According to rev-vdW-DF2, SiH4 adsorbed on Si-terminated MnP-type RhSi(011) (axes b < a < c) precovered with 4.4 CH2CHCH2 per nm² (1.58 nm² cell) (remark: this method missed its lab check on clean surfaces) has an adsorbate binding energy (negative = attractive) of -0.24 eV.
At the optB88-vdW//rev-vdW-DF2 level, Si₂H₆ adsorbed on a silicon-terminated NiSi₂(111) slab precovered with 9.5 chlorine atoms per nm² (1.15 nm² cell) (remark: the same calculation in rev-vdW-DF2 missed its lab check on clean surfaces; the surface itself rearranges) shows an adsorbate binding energy (negative = attractive) of -0.38 eV and a ΔE_ads relative to the clean surface (positive = weaker adsorption) of 0.06 eV.
At the r2SCAN+rVV10//rev-vdW-DF2 level, atomic I adsorbed on Ru/Si-terminated CsCl-type RuSi(110) precovered with 6.2 CO per nm² (0.97 nm² cell) (remark: the same calculation in rev-vdW-DF2 missed its lab check on clean surfaces) shows an adsorbate binding energy (negative = attractive) of -2.76 eV and a ΔE_ads relative to the clean surface (positive = weaker adsorption) of 0.03 eV.
According to rev-vdW-DF2, N₂H₄ on EtCp-precovered Rh(111) (1.9 EtCp/nm²) (1.57 nm² cell) (remark: this method missed its lab check on clean surfaces) has an adsorbate binding energy (negative = attractive) of -1.11 eV.
According to RPBE-D3//r2SCAN+rVV10, AsH₃ adsorbate on a fluorinated wurtzite-type ZnO(101̄0) slab, 11.9 F atoms/nm² (coverage 0.75 per nm², intact) (remark: not checked against measurements; the surface is metastable, as it has a lower form) has an electronic adsorption energy ΔE_ads, exothermic negative of -0.39 eV.
According to RPBE-D3//r2SCAN+rVV10, SiMe3Cl adsorbed on bare amorphous Al2O3 (coverage 0.90 per nm², intact) (remark: not checked against measurements; one small patch, and a learned potential made the glass; at best metastable, as a reacted form is lower in r2SCAN+rVV10) has an electronic adsorption energy ΔE_ads, exothermic negative of -0.84 eV.
At the rev-vdW-DF2 level, Mo(PhMe)2 adsorbed on Mo(110) precovered with 9.1 CO per nm² (1.75 nm² cell) (remark: this method missed its lab check on clean surfaces) shows an adsorbate binding energy (negative = attractive) of -1.96 eV and a ΔE_ads relative to the clean surface (positive = weaker adsorption) of 0.09 eV.
At the rev-vdW-DF2//r2SCAN+rVV10 level, AsH₃ adsorption on fluorinated monoclinic HfO₂(001), bridging F coverage 7.6 nm⁻² (coverage 0.95 per nm², intact) (remark: not checked against measurements; one of several forms of this termination; the surface is metastable, as it has a lower form) shows an electronic adsorption energy ΔE_ads, exothermic negative of -0.61 eV.
According to r2SCAN+rVV10//rev-vdW-DF2, Si3H8 adsorbed on Si-terminated CoSi2(111) precovered with 2.7 Me-amd per nm² (1.49 nm² cell, Me-amd: N,N'-dimethylacetamidinate) (remark: the same calculation in rev-vdW-DF2 missed its lab check on clean surfaces; the layer has a lower arrangement that the search missed) has an adsorbate binding energy (negative = attractive) of -0.51 eV.
According to rev-vdW-DF2//r2SCAN+rVV10, Hf(NEtMe)4 adsorbed on bare rutile SnO2(110) (coverage 0.58 per nm², intact) (remark: not checked against measurements; partly dissociated, with a bond stretched by over 18%; depends on the slab's thickness; at best metastable, as a reacted form is lower in r2SCAN+rVV10) has an electronic adsorption energy ΔE_ads, exothermic negative of -3.29 eV.
According to RPBE//rev-vdW-DF2, atomic Cl adsorbed on Si-terminated Mo3Si(110) precovered with 8.9 O per nm² (1.35 nm² cell) (remark: the same calculation in rev-vdW-DF2 missed its lab check on clean surfaces; the surface itself rearranges; the layer has a lower arrangement that the search missed) has an adsorbate binding energy (negative = attractive) of -3.10 eV.
At the RPBE-D3//r2SCAN+rVV10 level, octafluorocyclobutane adsorbed on fluorinated monoclinic ZrO2(-111), with 18.0 F per nm² (coverage 0.75 per nm², intact) (remark: not checked against measurements; the surface is metastable, as it has a lower form) shows an electronic adsorption energy ΔE_ads, exothermic negative of -0.13 eV.
At the optB88-vdW//rev-vdW-DF2 level, SiF2 adsorbed on Pt(111) (remark: the same calculation in rev-vdW-DF2 missed its lab check) shows an adsorbate binding energy (negative = attractive) of -3.28 eV and an E_f [HF(g)/SiH₄(g)/H₂(g) reference] of -4.47 eV.
At the rev-vdW-DF2//r2SCAN+rVV10 level, CoCp2 adsorbed on 4H-SiC(0001), with one H on each top Si atom (coverage 1.02 per nm², intact) (remark: not checked against measurements; the gap nearly closes, so it's sensitive to the cell and method) shows an electronic adsorption energy ΔE_ads, exothermic negative of -0.36 eV.
According to r2SCAN+rVV10, hexafluoroacetylacetone (enol) adsorbed on bare bixbyite In2O3(111) (coverage 0.56 per nm², intact) (remark: not checked against measurements) has an electronic adsorption energy ΔE_ads, exothermic negative of -2.41 eV.
According to RPBE//rev-vdW-DF2, Cu(hfac)(cod) adsorbed on Al-terminated θ-CuAl2(001) precovered with 3.8 CH3 per nm² (1.83 nm² cell, cod: 1,5-cyclooctadiene, hfac: hexafluoroacetylacetonate) (remark: the same calculation in rev-vdW-DF2 missed its lab check on clean surfaces; the surface itself rearranges; a bond is so stretched that an adsorbate may be little more than its pieces; an adsorbed state may be short-lived; it may split as it lands; the search may have missed a lower arrangement of the layer) has an adsorbate binding energy (negative = attractive) of -0.28 eV.